Calculated properties

trigonal MgZn2Se2Te (P3m1) / PBEsol+D3(BJ) / calculated smallest direct gap 0.378 eV
zinc-blende GaSb, at a pressure of 3 GPa / HSE06 hybrid DFT / calculated smallest direct gap 1.114 eV [measured: GaSb (F-43m) at ambient pressure: band gap 0.67 eV (direct)]
monoclinic Ba2HgO2Cl2 (C2/m) / GW (G0W0 from PBE) / calculated smallest direct gap 5.799 eV
NaPS2 (R3m) / LC-ωPBE / calculated smallest direct gap 6.263 eV